Simulation summary

Y5Al3C4 (P4/mbm, #127), r2SCAN-optimized geometry by LAK -> product ρλ of resistivity and mean free path (constant mean free path, along a) 38.1 ×10⁻¹⁶ Ω m², product ρλ of resistivity and mean free path (constant mean free path, along c) 26.1 ×10⁻¹⁶ Ω m², product ρλ of resistivity and mean free path (constant mean free path, from the conductivity's mean over directions) 33.1 ×10⁻¹⁶ Ω m²
the gas-phase dissociative electron attachment e⁻ + CHF2CHF → C2HF3⁻ + H, parent molecule: 1,2,2-trifluoroethyl radical by r2SCAN-D4//ωB97X-D3(BJ) (remark: not checked against measurements) -> thermochemical threshold energy at 0 K 2.42 eV
I2 adsorbed on the clean Cu(111) surface, coverage 1.14 per nm², reacted: split into 2 × I (on Cu), 1 I-I bond opened by vdW-DF2 (remark: the same calculation in r2SCAN+rVV10 missed its lab check) -> reactive adsorption energy from the gas (negative if exothermic) -2.69 eV
gas-phase ion-pair formation e⁻ + RhCp(py) → RhCp⁻ + pyridine⁺ + e⁻, py: pyridine by ωB97M-V//ωB97X-D3(BJ) (remark: not checked against measurements) -> thermochemical threshold energy at 0 K 10.50 eV
HfZrO4 (Pc, #7), vacancy–vacancy defect pair (VHf–VO), ordered phase of the alloy, minimum-energy defect configuration at each q by HSE06 hybrid DFT (remark: the supercell may bias an open shell's anisotropy; a doubtful electronic state; not checked against measurements) -> transition level above the valence band top at a hydrostatic volume change of -1.5% (-2/-3) 5.028 eV, transition level above the valence band top at a hydrostatic volume change of +1.5% (-2/-3) 4.986 eV, transition level above the valence band top at -2% biaxial strain in the (001) plane (-2/-3) 5.113 eV, transition level above the valence band top at +2% biaxial strain in the (001) plane (-2/-3) 4.915 eV, transition level above the valence band top at -1% strain under uniaxial stress along [100] (-2/-3) 4.989 eV, transition level above the valence band top at +1% strain under uniaxial stress along [100] (-2/-3) 5.026 eV
bilayer H-MoTe2 at 0° twist with the stacking sequence AbA BcB, 1 GPa out-of-plane compression, bottom-to-top site notation, anions capitalized by HSE06 on r2SCAN+rVV10 geometries (remark: not checked against measurements) -> valence band maximum relative to the vacuum above (at Γ) -5.155 eV, share of the valence band maximum on layer 1 from the bottom 47 %, share of the valence band maximum on layer 2 from the bottom 53 %, conduction band minimum relative to the vacuum above (at K) -3.772 eV, share of the conduction band minimum on layer 1 from the bottom 100 %, share of the conduction band minimum on layer 2 from the bottom 0.00 %
α-cristobalite SiO2(101) slab bearing 4.9 single silanols (≡Si-OH) per square nanometer of surface, band of the bend of OH bonded to Si (mixed with the motion of the slab's own bonds; the higher in wavenumber of 2 such; one mode per cell) at the reacting site before the step O-H* + Si(nPr)Cl3 → O-Si(nPr)Cl2* + HCl, 1.6 nm² supercell by rev-vdW-DF2 (remark: not checked against measurements) -> infrared intensity (per cell, field normal to the surface) 13 km/mol
non-crystalline In–Ga–Zn oxide with [In]:[Ga]:[Zn] = 4:2:3, In atom (bonded to 5 O at 2.12 to 2.36 Å), quenched, defect-free, sample ID 5 by r2SCAN with semicore states (remark: such values missed their lab check, which had only other elements; a learned potential made the glass) -> quadrupole coupling C_Q of ¹¹⁵In 301 MHz
reaction TiCpCl3* → TiCpCl2* + Cl* on Si-terminated TiSi(210) (axes b < c < a) by harmonic transition-state theory on RPBE//rev-vdW-DF2 -> log10 of the forward rate constant in s⁻¹ (200 °C) 12.5, log10 of the forward rate constant in s⁻¹ (300 °C) 12.5, log10 of the forward rate constant in s⁻¹ (400 °C) 12.5, log10 of the backward rate constant in s⁻¹ (300 °C, per site at unit coverages) 7.5, log10 of the reaction probability per collision from the gas (300 °C) -3.9
interstitial H in non-crystalline In-Ga oxide of metal ratio In:Ga = 3:1, 180-atom supercell, sample 5 by r2SCAN meta-GGA (remark: a learned potential made the glass; not checked against measurements; the RPA puts such levels lower in energy) -> transition level below conduction band (+1/-1, between each charge's most stable site, counting only the hydride at -1) -1.41 eV
an isolated pair of neutral F and Mg atoms, lowest electronic state found, classical scattering by the repulsive part of the potential, by centre-of-mass energy by scalar-relativistic LDA (remark: not checked against measurements) -> momentum-transfer cross section (at 100 eV) 2.06 Å², momentum-transfer cross section (at 300 eV) 1.01 Å², momentum-transfer cross section (at 1000 eV) 0.428 Å², momentum-transfer cross section (at 3000 eV) 0.168 Å²
RhCl⁺ + CO + 2e⁻ channel in electron ionization of gas-phase RhCl(CO) by ωB97M-V//ωB97X-D3(BJ) (remark: not checked against measurements; a ground state's spin is unsure) -> thermochemical threshold energy at 0 K 10.72 eV
amorphous WO3 with 4.1 OH per nm² (a model of tungsten's native oxide), trichloro(cyclopentadienyl)hafnium adsorbed, 1.46 nm² cell, gas at 10 Pa by transition-state theory on HSE06-D3(BJ)//r2SCAN+rVV10 (remark: not checked against measurements; one patch of a glass that a learned potential made) -> log10 of the equilibrium fractional coverage by the intact molecule, ignoring reactions (250 °C) -2.2
aqueous reaction of the H2F3⁻ ion with B(OH)2-OSi(OH)3 (a model cluster for borosilicate glass) that breaks the B–O bond, 3 extra explicit H2O, [etchant] = 1 M, associative pathway by PBE0-D3(BJ)/SMD//B3LYP-D4 (remark: this method missed its lab check; the change with temperature is unreliable) -> log10 of the Eyring rate per bond in s⁻¹ (80 °C, 1 mol/L of etchant) 5.6
β-Si3N4(0001) with 6.0 F and 6.0 NH per nm², ligand transfer F* + BCl3 → Cl* + BFCl2, which hands Cl to a top Si atom (originally bonded to 3 N and 1 F), 1.50 nm² cell by transition-state theory on RPBE//r2SCAN+rVV10 (remark: r2SCAN+rVV10 missed its lab check on barriers) -> log10 of the rate of crossing the barrier in s⁻¹ (from the gas at 1 Torr, per free site, 150 °C) -26.2, log10 of the rate of crossing the barrier in s⁻¹ (from the gas at 1 Torr, per free site, 250 °C) -21.0, log10 of the rate of crossing the barrier in s⁻¹ (from the gas at 1 Torr, per free site, 350 °C) -17.5
gaseous NiCp⁺, triplet, cation of: (cyclopentadienyl)nickel by ωB97X-D3(BJ) -> zero-point energy 2.320 eV